| Formula | Space group | Case | Method | Remark | Result |
|---|---|---|---|---|---|
| interstitial O near the interfaces of the Si(001)/SiO$_{2}$/ZrO$_{2}$ stack | - | 4.7 Å into the amorphous ZrO2 from interface 3, the second interface of SiO2 with ZrO2, bonded to 1 Si + 2 Zr at charge -2 | HISS | one site in one model; shallow levels aren't counted; includes a wider rearrangement of the stack; the defect moves or rebonds away from this site | q for all E$_{F}$ within the Si band gap -2 e |
| corundum (Al$_{2}$O$_{3}$) | - | W at an interstitial site, net spin 0 μB at charge +6 and 1 μB at charge +5, in a metastable form at charge +5 | DFT-HSE06 | the same atoms are lower as another defect; one charge is never the lowest (negative U); an unsure charge correction; such energies were too low in their lab check | classical (Franck-Condon) emission energy for radiative electron capture at charge +6 6.71 eV; vertical photoionisation energy for hole release from charge state +6 1.40 eV |
| α-cristobalite SiO$_{2}$(101) with a single-silanol density of 4.9 nm⁻² | - | band of the umbrella of CH3 bonded to Si (3 modes per cell) at the reacting site before the step O-SiMe3* + AlMe2(OiPr) → O-AlMe(OiPr)* + SiMe4 (earlier: SiMe3(NMe2) binds at O-H and loses NMe2 as HNMe2), 1.6 nm² cell | DFT-PBEsol | not checked against measurements; rough, from few k-points | in-plane infrared intensity I$_{x}$ + I$_{y}$ per cell 100 km/mol |
| CO$_{2}$ at Al-terminated ZrAl$_{3}$(110) (D0₂₃ phase) | - | - | RPBE//rev-vdW-DF2 | the same calculation in rev-vdW-DF2 missed its lab check | energy of adsorption (negative = exothermic) -0.24 eV; E$_{f}$ [H$_{2}$O(g)/CH$_{4}$(g)/H$_{2}$(g) reference] 1.78 eV |
| interstitial H in amorphous In-Ga-Sn oxide (In:Ga:Sn = 1:1:1) | - | - | HSE06 (relaxed in HSE06) | a learned potential made the glass; not checked against measurements; in r2SCAN it would probably ionise first at some sites | lowest single-hop barrier, standard deviation over sites (q = -1, H moves among the metals) 0.27 eV |
| ordered Hf$_{0.5}$Zr$_{0.5}$O$_{2}$ | Pc | complex formed by F substituting for O and N substituting for O, polar orthorhombic phase, Hf and Zr in alternate (001) planes, charge -1, spin 1/2, on the O site with 1 Hf and 2 Zr at a mean 2.11 Å and the O site with 2 Hf and 2 Zr at a mean 2.19 Å, about C1 symmetry, nucleus: Hf with 7 O at 2.06 to 2.23 Å, 3.38 Å from the atom with the most spin | r2SCAN on HSE06 geometries | hardly checked against measurements for such a metal; the isotropic part lacks core polarization | A$_{iso}$(¹⁷⁷Hf) 21.4 MHz; dipolar ¹⁷⁷Hf hyperfine coupling constant T (A∥ = a$_{iso}$ + 2T) -0.83 MHz |
| amorphous Al2O3 on amorphous In3GaZn2O8 | - | In atom (bonded to 4 O at 2.09 to 2.15 Å and 1 F at 2.24 Å; bonded to the added F; 0.7 Å into the amorphous Al2O3 from the interface) at an O vacancy with added F (charge +1; 1.2 Å into the amorphous In3GaZn2O8 from the interface) in a stack | HSE06 ΔSCF | atoms' shifts narrowly missed their lab check; one small model of the interface; includes this model's interface dipole | core-level shift (CLS) of In 3d from its mean binding energy inside the pristine (defect-free) amorphous In$_{3}$GaZn$_{2}$O$_{8}$ 1.15 eV |
| hexagonal La$_{2}$O$_{3}$(0001) surface, bare | - | etch step *LaBr2 + HBr(g) → *LaBr2-Br + H (on 1 O), where Br is shared with La (HBr splitting its H-Br bond; once the site has reacted with 2 HBr), 1.20 nm² cell | r2SCAN+rVV10 | the saddle may be that of another motion | calculated thin-slab bandgap (transition state, surface states included) 4.11 eV |
| cubic O$_{3}$Y$_{2}$ | - | complex formed by Zr substituting for Y and the O self-interstitial, in its lowest form at each charge | DD-r2SCAN | not checked against measurements | defect relaxation volume in charge state -1 at E$_{F}$ = E$_{VBM}$ 0.6 Å^3; V$_{rel}$ (q = -1, E$_{F}$ = CBM) -4.1 Å^3; (dE_f/dε_∥)_min over orientations, (001) biaxial strain, tension positive, q = -1, E$_{F}$ = E$_{VBM}$ -9 meV/%; max. slope of formation energy vs. (001) biaxial tensile strain across orientational variants of the defect, q = -1, E$_{F}$ = VBM -2 meV/%; dE_f/dε for uniaxial stress ∥ [110] (ε > 0 in tension, q = -1, E$_{F}$ = E$_{VBM}$, min. over orientations) -26 meV/%; maximum strain derivative of the defect formation energy over orientations, uniaxial tension along [110], charge state -1, Fermi level at the VBM 23 meV/% |
| 4H-CSi | P6$_{3}$mc | complex formed by O substituting for C and Ti substituting for Si, 4H polytype, charge +1, spin 1/2, on the hexagonal site of C and the quasi-cubic site of Si, about Cs symmetry, nucleus: Ti with 3 C at 2.00 to 2.14 Å and 1 O at 2.13 Å, part of the defect and with the most spin | DFT-HSE06 | not checked against measurements | C$_{Q}$(⁴⁷Ti) -30.0 MHz; η$_{Q}$ 0.64 |
| β-phase Ga$_{2}$O$_{3}$(-201) with an amorphous Al$_{2}$O$_{3}$ overlayer | - | O atom (bonded to 3 Al at 1.80 to 1.90 Å; 2.9 Å from the defect's centre; 4.5 Å into the amorphous Al2O3 from the interface) at an O vacancy (charge 0; 1.9 Å into the amorphous Al2O3 from the interface) in a stack | HSE06 ΔSCF | atoms' shifts narrowly missed their lab check; one small model of the interface; the glass has partly ordered; includes this model's interface dipole | O 1s core-level binding-energy shift vs. the mean line in undefected β-Ga$_{2}$O$_{3}$ -0.98 eV |
| isolated Zn adatom on θ-TaN (0001) whose next N sites are all taken by NH | - | - | rev-vdW-DF2 | the same calculation in r2SCAN+rVV10 missed its lab check on barriers; an idealized termination | hopping diffusion barrier E$_{hop}$ along the lowest-barrier direction 0.010 eV |
| bulk GaN (P63mc) in which lead occupies 6.25% of the gallium positions (impurity density 2.7×10²¹ cm⁻³) | - | periodic array of neutral dopants, at the undoped r2SCAN lattice, no spin-orbit coupling | HSE06 on r2SCAN geometries | not checked against measurements; unreliable, as the coarse k-mesh may polarize the carriers falsely; its carriers are neither clearly free nor bound | magnetic moment per dopant atom 0.82 μ_B; local magnetic moment of Pb 0.19 μ_B; magnetic moment on the ligands of Pb 0.49 μ_B |
| Mo(CO)6 adsorbed on a bare GaN(10-10) slab | - | molecular adsorption, coverage 1.01 nm⁻² | r2SCAN+rVV10 | - | surface deformation energy 1.13 eV; adsorbate deformation energy 1.94 eV; adsorbate-surface interaction energy E$_{int}$ at the adsorbed geometry -5.25 eV; E$_{ads}$,nl (nonlocal dispersion part of the adsorption energy) -0.70 eV |
| silicon dangling bond bonded to three N with Sb substituted for the silicon atom, near the interface of Si$_{3}$N$_{4}$ on the polar faces of Al$_{0.25}$Ga$_{0.75}$N | - | 5.1 Å into the amorphous Si3N4 from interface 2, the N face, (000-1), of Al0.25Ga0.75N against Si3N4 | DFT-HSE06 | one site in one model; this method missed its lab check | isotropic part of the 14N hyperfine tensor at the atom with the largest spin, charge state +1 30.0 MHz |
| polar o-phase of Hf$_{0.5}$Zr$_{0.5}$O$_{2}$ (Pca2₁) | - | (011) film at +2% biaxial strain, one quasi-random Hf16Zr16O64 cell, uniform polarization reversal with oxygen crossing the cation planes, through Pbcm | r2SCAN+rVV10 | this method missed its lab check; real films switch at far lower fields | ideal coercive field from the steepest point of the switching energy profile, forward 14.6 MV/cm; intrinsic switching field from the maximum slope of the energy path, backward 14.9 MV/cm |
| NH$_{2}$/NH-terminated β-Si$_{3}$N$_{4}$(0001) (6.0 and 6.0 nm⁻², respectively) | - | reaction N-H* + InCp → N-In* + CpH (first ligand exchange), 1.50 nm² cell | transition-state theory on rev-vdW-DF2//r2SCAN+rVV10 | r2SCAN+rVV10 missed its lab check on barriers; the products lie above the transition state | log10(k/s⁻¹) from the adsorbed state at 300 °C 3.1; log10(k/s⁻¹) from the adsorbed state at 400 °C 4.4 |
| cubic ordered Mg$_{0.75}$Cd$_{0.25}$Te | P-43m | Nb substituting for Mg, an ordered alloy, in the growth that favours it most, with chemical potentials relative to the elements of -0.17 eV for Nb and -1.2 eV for Mg | r2SCAN+rVV10 with HSE06 band edges | an unsure finite-size correction; not checked against measurements | ΔE$_{f}$(q = +3) with the Fermi energy at the VBM 0.03 eV |
| hexagonal Os | P6$_{3}$/mmc | In replacing Os at the I$_{2}$ fault, (0001) plane, | DFT-r2SCAN | this method missed its lab check; the reference site may not be converged | change in fault energy per 1% of sites, estimated for a dilute random solid solution -50.6 mJ/m² |
| a-InGaZnO (In:Ga:Zn = 1:2:1) | - | O atom (bonded to 1 In and 2 Ga; 2.78 Å from the defect) at interstitial H (charge +1; as a hydroxyl; nearest metals Ga at 2.3 Å, Ga at 2.6 Å, In at 2.7 Å, Ga at 2.8 Å and In at 3.0 Å) | HSE06 on r2SCAN geometries | such values missed their lab check; a learned potential made the glass | C_Q(¹⁷O) 4.48 MHz |
| a-InGaZnO (In:Ga:Zn = 2:1:2) | - | O atom (bonded to 3 In and 1 Ga; 3.29 Å from the defect) at interstitial H (charge +1; as a hydroxyl; nearest metals Zn at 2.5 Å, Ga at 2.5 Å, Zn at 2.5 Å, In at 2.7 Å and In at 2.7 Å) | DFT-r2SCAN | not checked against measurements; a learned potential made the glass; includes a lasting rearrangement of the glass; without the cell's charged background, about 0.2 eV higher per unit of positive charge; with the core hole its sign may differ | O 1s BE shift (initial state only) vs. mean O BE of the defect-free film -0.01 eV; initial-state ΔBE(O 1s) vs. the same atom without the defect 0.19 eV |
| a-InGaZnO (In:Ga:Zn = 3:1:1) | - | O atom (neighbours Ga at 1.89 Å (which has 4 O), Ga at 1.89 Å (4 O), In at 2.21 Å (5 O); 2.49 Å from the defect) at interstitial H (charge -1; as H on metal; nearest metals In at 1.7 Å, Ga at 2.4 Å, Ga at 2.9 Å, In at 2.9 Å and In at 3.2 Å) | DFT-r2SCAN | such values missed their lab check; a learned potential made the glass; usually not the lowest form at this charge | C_Q(¹⁷O) 5.15 MHz; asymmetry parameter η of the electric field gradient tensor 0.84 |
| amorphous indium-zinc oxide (5:1 In:Zn) | - | In atom (bonded to 5 O; 3.41 Å from the defect) at interstitial H (charge -1; as a hydroxyl; nearest metals Zn at 2.5 Å, In at 2.6 Å, In at 2.9 Å, In at 2.9 Å and In at 3.0 Å) | HSE06 on r2SCAN geometries | such values missed their lab check, which had only other elements; a learned potential made the glass; it may ionize in a larger cell; metals trap two of the electrons, and in HSE06 such forms are almost never as stable as charge +1 | ¹¹⁵In C_Q 229 MHz |
| monoclinic HfO2 | P21/c | Ba on Hf's site next to Ta on Hf's site, charge 0, spin 1/2, about C1 symmetry, nucleus: Ba with 8 O at 2.41 to 3.28 Å, part of the defect, 4.42 Å from the atom with the most spin | r2SCAN on HSE06 geometries | this charge is never the stable one | e²qQ/h of ¹³⁷Ba -119 MHz; spin-up minus spin-down electron count in the atom's Voronoi cell 0.024 electrons |